## Janus SnSSe (space group P3m1), sheet, 4-layer slab
PBE+D3(BJ) results
mean distance to the closest neighbouring atom: 2.639 Å
thickness between the outermost atoms: 20.89 Å
mean spacing of neighbouring layers: 5.940 Å

## InAlTe2 (space group P-6m2)
PET-OMat-S+D3(BJ) (machine-learned potential) results
elastic stiffness constant C44: 10.51 GPa
largest normal-mode wavenumber at the simulation cell's Brillouin-zone center: 422.4 cm⁻¹
Voigt-Reuss-Hill Poisson ratio ν_VRH: 0.264